hexagonal ZrPd3 (P63/mmc) by r²SCAN => size of the Pd NMR quadrupolar coupling C_Q 147 MHz, frequency of the uppermost Pd NQR line 44.1 MHz
Ca2Zn15Ga2 (R-3m) by r²SCAN => size of the Ga NMR quadrupolar coupling C_Q 26.8 MHz, frequency of the uppermost Ga NQR line 13.4 MHz
trigonal CaRuIrP2 (P3221) by r²SCAN => size of the Ru NMR quadrupolar coupling C_Q 87.1 MHz, frequency of the uppermost Ru NQR line 25.9 MHz, electric field gradient (EFG) V_zz at phosphorus nuclei -3.63 ×10²¹ V/m², η of the EFG at P 0.90
tetragonal CoMnTe2 (P-4m2) by r2SCAN+rVV10 => size of the Mn NMR quadrupolar coupling C_Q 8.24 MHz, frequency of the uppermost Mn NQR line 2.44 MHz, electric field gradient (EFG) V_zz at tellurium nuclei 10.2 ×10²¹ V/m², η of the EFG at Te 0.02
rhombohedral NaCa2GaCl6 (R3) by r2SCAN+rVV10 => size of the Ga NMR quadrupolar coupling C_Q 5.26 MHz, frequency of the uppermost Ga NQR line 2.63 MHz
rhombohedral Li2PtAl2 (R-3m) by r²SCAN => size of the Al NMR quadrupolar coupling C_Q 8.41 MHz, frequency of the uppermost Al NQR line 2.52 MHz
La2NSe (R-3m) by r²SCAN => size of the N NMR quadrupolar coupling C_Q 0.144 MHz, frequency of the uppermost N NQR line 0.108 MHz, electric field gradient (EFG) V_zz at selenium nuclei 2.79 ×10²¹ V/m², η of the EFG at Se 0.00
Ba2Au7In (P-4m2) by r²SCAN => size of the In NMR quadrupolar coupling C_Q 132 MHz, frequency of the uppermost In NQR line 22.0 MHz